DFT results

When a tungsten dopant on an aluminum site (W_{Al}) in tetragonal Al₂SbAs (space group P4̄m2, no. 115) (an ordered alloy) is calculated with DD-RSH-CAM, the distance from the W atom to its nearest neighbour, As (charge +1) is 2.48 Å, the displacement of the W atom from the lattice site (charge +1) is 0.11 Å, the distance from the W atom to its nearest neighbour, As (charge 0) is 2.52 Å and the displacement of the W atom from the lattice site (charge 0) is 0.25 Å.